First-principles data

At the PBEsol on rescaled r2SCAN geometries level, a free-standing 0.68 nm thick (112) film of NbAs (I41md) (6 atomic layers, unlike faces with the top one Nb-terminated, with 3.2 O atoms/nm² adsorbed in an ordered layer on the top face) (remark: not checked against measurements) shows an E_ads per O atom (vs. ½ O2, negative = exothermic, ZPE excluded) of -4.41 eV. According to PBEsol ΔSCF on r2SCAN+rVV10 geometries, an O atom (bonded to C and Si; accepting an H bond from O) of intact adsorbed SiPh(OMe)3 on amorphous Al2O3 bearing 7.2 OH groups per square nanometer (adsorption density 0.45 nm⁻²) (remark: not checked against measurements; one small patch, and a learned potential made the glass; the surface is metastable, as it has a lower form) has a core-level O 1s binding-energy shift (relative to O bonded to C and Si in gaseous SiPh(OMe)3) of 0.36 eV. According to RPBE, H diffusion along the Σ17 (410)[001] symmetric tilt grain boundary in fcc Cu (remark: the same calculation in r2SCAN missed its lab check) has a segregation energy, E_seg, with respect to the most stable bulk site in Cu (negative for attraction) of -0.22 eV. At the r2SCAN+rVV10 level, a 6-atom Re cluster on bare CoSi2(111), ending in a Si-Co-Si trilayer (remark: this method missed its lab check; reactions weren't searched for, so a lower one may exist) shows an energy difference E(surface bonds broken) − E(lowest intact form) of -1.06 eV. At the PBEsol on r2SCAN geometries level, vacancy-mediated migration of yttrium in NbAl3 (niobium trialuminide) (I4/mmm, #139) (substitutional on the Al site, paired with V_Al) (remark: the same calculation in r2SCAN missed its lab check) shows an activation energy for diffusion with a frozen-in vacancy concentration of 1.37 eV. According to RPBE on rescaled r2SCAN geometries, a freestanding NW (wire axis ∥ [0001], D = 0.79 nm) of Ta2N (ditantalum nitride) (P-3m1, #164) (modeled as a periodic Ta12N6 cell of 18 atoms) (remark: this method missed its lab check on elements' work functions) has a work function Φ of 3.64 eV. According to ωB97M-V//ωB97X-D3(BJ), the gas-phase oxidative addition of HBr to Mo(CO)5 to form MoHBr(CO)5 has a κ_Eckart (highest TS, 100 °C) of 1, a κ_Eckart (highest TS, 200 °C) of 1, a κ_Eckart (highest TS, 300 °C) of 1 and a κ_Eckart (highest TS, 400 °C) of 1. According to LAK on r2SCAN geometries, InAs (F-43m) at a substitutional N doping level of 5.6×10²⁰ cm⁻³ (As-site dopant fraction x = 3.12%) (ordered neutral dopants, r2SCAN+rVV10 lattice parameters of the pristine host, spin-orbit coupling neglected) (remark: the same calculation in HSE06 missed its lab check) has a theoretical E_g(doped) − E_g(undoped), taken between host-like band edges of -0.326 eV.